Calculations on a lattice Ga atom given an initial recoil energy in hexagonal gallium mononitride (#186) (wurtzite phase, primary knock-on atom with 4 N nearest neighbors, 192-atom simulation cell, T = 0 K, initial velocity toward one of them ~3° off the bond, 3° from the vector to a nearest neighbor and 108° from the c-axis, aimed 0.1 Å wide of the N atom 1.9 Å ahead, one 27.1 eV recoil event) with r2SCAN molecular dynamics yield a recoil atom kinetic energy after 5.2 fs of 23.77 eV, a recoil atom kinetic energy after 7.81 fs of 18.48 eV, a recoil atom kinetic energy after 11.68 fs of 10.91 eV, a recoil atom kinetic energy after 17.33 fs of 6.83 eV, a recoil atom kinetic energy after 26.34 fs of 4.08 eV and a recoil atom kinetic energy after 39.35 fs of 1.59 eV.
With r2SCAN molecular dynamics, we obtain for a lattice S atom given an initial recoil energy in tungsten(IV) sulfide (2H, 3-fold W-coordinated, 168 atoms at 0 K, r2SCAN+rVV10 cell, knock-on direction ~3° off [11-20], 47° off a bond direction, 0.2 Å miss distance to the S atom 3.2 Å downstream, E_PKA = 24.8 eV, one trajectory) a recoil atom kinetic energy after 444.04 fs of 1.22 eV and a recoil atom kinetic energy after 664.99 fs of 0.53 eV.
With r2SCAN molecular dynamics, we obtain for a lattice P atom given an initial recoil energy in cubic indium monophosphide (#216) (E_PKA = 15.7 eV, one run, T = 0 K, 144 atoms, CN = 4 (In), initial velocity along [0.17 -1 0.01], 48° off the PKA→bonded neighbor vector, impact parameter b = 1.7 Å to In 4.6 Å ahead) a recoil atom kinetic energy after 38.35 fs of 6.10 eV, a recoil atom kinetic energy after 59 fs of 3.87 eV, a recoil atom kinetic energy after 86.68 fs of 2.68 eV, a recoil atom kinetic energy after 129.85 fs of 0.92 eV, a recoil atom kinetic energy after 193.33 fs of 0.33 eV and a recoil atom kinetic energy after 291.57 fs of 0.12 eV.
With r2SCAN molecular dynamics, we obtain for a lattice B atom given an initial recoil energy in cubic boron nitride (#216) (primary knock-on atom with 4 bonds to N, given 27.1 eV of kinetic energy roughly 3° from [110], 38° from head-on with a bonded neighbor, aimed 0.1 Å wide of the B atom 2.5 Å ahead, one 184-atom simulation at 0 K) a recoil atom kinetic energy after 2.05 fs of 23.89 eV, a recoil atom kinetic energy after 3.08 fs of 20.36 eV, a recoil atom kinetic energy after 4.72 fs of 15.69 eV, a recoil atom kinetic energy after 7.25 fs of 11.37 eV, a recoil atom kinetic energy after 10.2 fs of 6.48 eV and a recoil atom kinetic energy after 15.08 fs of 3.26 eV.